Calculated properties

According to r2SCAN+rVV10 with HSE06 band edges, a film of Al(110) on CaI2(0001) (remark: this method failed a lab check: a barrier's change between two metals on one substrate) has a barrier height Φ_Bn of 1.29 eV and a barrier height Φ_Bp of 2.99 eV.

At the r2SCAN+rVV10 with HSE06 band edges level, I4/mmm TiAl3(001) on Fm-3m SrO(100), fit 2 (remark: this method failed a lab check: a barrier's change between two metals on one substrate) shows a barrier height Φ_Bn of 0.346 eV and a barrier height Φ_Bp of 4.43 eV.

At the r2SCAN+rVV10 with HSE06 band edges level, the Bi(0001)–MoSi2N4 monolayer interface (remark: this method failed a lab check: a barrier's change between two contacts, against spectra) shows a barrier height Φ_Bn of 0.203 eV and a barrier height Φ_Bp of 2.17 eV.

At the r2SCAN+rVV10 with HSE06 band edges level, Fm-3m Au(111) on R-3c NdAlO3(11-20) (remark: this method failed a lab check: a barrier's change between two metals on one substrate; 4f levels left out) shows a barrier height Φ_Bn of 2.32 eV and a barrier height Φ_Bp of 3.36 eV.

At the r2SCAN+rVV10 with HSE06 band edges level, HfO2(110) (polar orthorhombic hafnia structure) covered by Rh(111) shows a barrier height Φ_Bn of 3.24 eV.

At the r2SCAN+rVV10 with HSE06 band edges level, a film of CuSe2(001) on MgTe2O5(010), lattice match 3 (remark: this method failed a lab check: a barrier's change between two metals on one substrate) shows a barrier height Φ_Bn of 2.08 eV and a barrier height Φ_Bp of 1.19 eV.

According to r2SCAN with HSE06 band edges, CdZnTe2(001) contacted by MoSi2 (remark: this method failed a lab check: a barrier's change between two contacts on one III–V crystal; this method failed a lab check: a barrier's change between two nitrides or other such compounds on Si or Ge) has a barrier height Φ_Bn of 0.726 eV and a barrier height Φ_Bp of 0.750 eV.

At the r2SCAN+rVV10 with HSE06 band edges level, a film of Na(110) on ThCl4(101) (remark: this method failed a lab check: a barrier's change between two metals on one substrate) shows a barrier height Φ_Bn of 0.423 eV and a barrier height Φ_Bp of 4.66 eV.

According to r2SCAN+rVV10 with HSE06 band edges, a film of TiN(100) on BaSnF6(11-20) (remark: this method failed a lab check: a barrier's change between two metals on one substrate) has a barrier height Φ_Bn of 1.01 eV and a barrier height Φ_Bp of 6.74 eV.

According to r2SCAN with HSE06 band edges, SiGe(001) contacted by VN (remark: this method failed a lab check: a barrier's change between two nitrides or other such compounds on Si or Ge) has a barrier height Φ_Bn of 0.874 eV and a barrier height Φ_Bp of 0.160 eV.

According to r2SCAN+rVV10 with HSE06 band edges, a film of Hf(10-10) on HfO2(001) (Pbca) (remark: this method failed a lab check: a barrier's change between two metals on one substrate) has a barrier height Φ_Bn of 1.35 eV and a barrier height Φ_Bp of 4.66 eV. Experimentally, Hf on HfO2 has a Schottky barrier for electrons of 2.15 eV (passive or anodic film on its parent metal, in electrolyte, internal photoemission).

At the r2SCAN+rVV10 with HSE06 band edges level, Fm-3m YP(100) on P-3m1 La2O2Se(01-11) (remark: this method failed a lab check: a barrier's change between two metals on one substrate) shows a barrier height Φ_Bn of 1.51 eV and a barrier height Φ_Bp of 1.75 eV.

According to r2SCAN+rVV10 with HSE06 band edges, a film of Ag(111) on CaMg2As2(0001) (remark: this method failed a lab check: a barrier's change between two metals on one substrate) has a barrier height Φ_Bn of 1.11 eV and a barrier height Φ_Bp of 0.733 eV.

At the r2SCAN+rVV10 with HSE06 band edges level, a film of Pt(100) on MgSe(100) (remark: this method failed a lab check: a barrier's change between two metals on one substrate) shows a barrier height Φ_Bn of 0.573 eV and a barrier height Φ_Bp of 1.96 eV.

According to r2SCAN+rVV10 with HSE06 band edges, a film of Ag(100) on Ba4As2O(001) (remark: this method failed a lab check: a barrier's change between two metals on one substrate) has a barrier height Φ_Bn of 0.260 eV and a barrier height Φ_Bp of 0.873 eV.

At the r2SCAN+rVV10 with HSE06 band edges level, CaO(001) (rock salt structure) covered by Au(111) shows a barrier height Φ_Bn of 3.51 eV.

According to r2SCAN+rVV10 with HSE06 band edges, C2/m Nb2Se(001) on R-3m RbSmS2(0001) (remark: this method failed a lab check: a barrier's change between two metals on one substrate; 4f levels left out) has a barrier height Φ_Bn of 2.80 eV and a barrier height Φ_Bp of 0.292 eV.

According to r2SCAN+rVV10 with HSE06 band edges, Cmmm BiTi8O7(010) on Pnnm FeAs2(010) (remark: this method failed a lab check: a barrier's change between two metals on one substrate) has a barrier height Φ_Bn of 0.378 eV and a barrier height Φ_Bp of 0.946 eV.

According to r2SCAN+rVV10 with HSE06 band edges, a film of Rh(110) on Ca2Ge(011) (remark: this method failed a lab check: a barrier's change between two metals on one substrate) has a barrier height Φ_Bn of 0.867 eV and a barrier height Φ_Bp of -0.173 eV.

According to r2SCAN+rVV10 with HSE06 band edges, P63/mmc Mg(0001) on R-3 Zn2SiO4(11-20) (remark: this method failed a lab check: a barrier's change between two metals on one substrate) has a barrier height Φ_Bn of 1.16 eV and a barrier height Φ_Bp of 3.69 eV.

At the r2SCAN+rVV10 with HSE06 band edges level, Sc2O3(110) (bixbyite structure) covered by Ca(111) shows a barrier height Φ_Bn of 1.06 eV.

At the r2SCAN with HSE06 band edges level, AlSb(110) contacted by Ti2AlC (remark: this method failed a lab check: a barrier's change between two contacts on one III–V crystal; this method failed a lab check: a barrier's change between two nitrides or other such compounds on Si or Ge) shows a barrier height Φ_Bn of 0.676 eV and a barrier height Φ_Bp of 0.895 eV.

At the r2SCAN+rVV10 with HSE06 band edges level, a film of TaB2(10-11) on Ge3N4(10-10) (remark: this method failed a lab check: a barrier's change between two metals on one substrate) shows a barrier height Φ_Bn of 1.71 eV and a barrier height Φ_Bp of 2.11 eV.

According to r2SCAN+rVV10 with HSE06 band edges, a film of Ag(111) on TbN(100) (remark: this method failed a lab check: a barrier's change between two metals on one substrate; 4f levels left out) has a barrier height Φ_Bn of -0.186 eV and a barrier height Φ_Bp of 0.916 eV.

According to r2SCAN+rVV10 with HSE06 band edges, a film of TiB(101) on AlN(10-10) (remark: this method failed a lab check: a barrier's change between two metals on one substrate) has a barrier height Φ_Bn of 1.91 eV and a barrier height Φ_Bp of 3.74 eV.

At the r2SCAN+rVV10 with HSE06 band edges level, a film of NbGa3(112) on ScTaO4(110), lattice match 3 (remark: this method failed a lab check: a barrier's change between two metals on one substrate) shows a barrier height Φ_Bn of 1.91 eV and a barrier height Φ_Bp of 3.89 eV.

At the r2SCAN with HSE06 band edges level, NbSi2 on ZnTe(110) (remark: this method failed a lab check: a barrier's change between two contacts on one III–V crystal; this method failed a lab check: a barrier's change between two nitrides or other such compounds on Si or Ge) shows a barrier height Φ_Bn of 1.06 eV and a barrier height Φ_Bp of 0.898 eV.

According to r2SCAN+rVV10 with HSE06 band edges, R-3m Sb(0001) on P42/nmc HgI2(001) (remark: this method failed a lab check: a barrier's change between two metals on one substrate) has a barrier height Φ_Bn of 0.104 eV and a barrier height Φ_Bp of 1.67 eV.

According to r2SCAN+rVV10 with HSE06 band edges, a film of Ag(100) on NaTlO2(10-14) (remark: this method failed a lab check: a barrier's change between two metals on one substrate) has a barrier height Φ_Bn of -0.256 eV and a barrier height Φ_Bp of 2.08 eV.

At the r2SCAN+rVV10 with HSE06 band edges level, a film of Cu2GeTe3(010) on Y3Al5O12(110) (remark: this method failed a lab check: a barrier's change between two metals on one substrate) shows a barrier height Φ_Bn of 3.24 eV and a barrier height Φ_Bp of 3.01 eV.

At the r2SCAN+rVV10 with HSE06 band edges level, a film of α-W(110) on AgGaTe2(101), lattice match 2 (remark: this method failed a lab check: a barrier's change between two metals on one substrate) shows a barrier height Φ_Bn of 0.720 eV and a barrier height Φ_Bp of 0.339 eV.

According to r2SCAN+rVV10 with HSE06 band edges, P21/m Ta2Se3(10-1) on R-3m NaTlO2(10-14) (remark: this method failed a lab check: a barrier's change between two metals on one substrate) has a barrier height Φ_Bn of -0.222 eV and a barrier height Φ_Bp of 2.05 eV.